Calculated properties

Ca substituting for Y in YSi2 (P6/mmm) (1 in 8) was studied in SevenNet-0 (machine-learned potential), where its ΔE_sub equals 0.6 eV.